{"formula": "ordered In0.5AlGa0.5PBi", "sg": "Amm2", "xc": "r2SCAN+D4", "remark": "doubtful: it includes the strain energy of another functional's geometry", "InGa3P2Bi2–InAl3P2Bi2 mixing energy (Amm2 endmembers as reference) [meV per atom]": 1.552}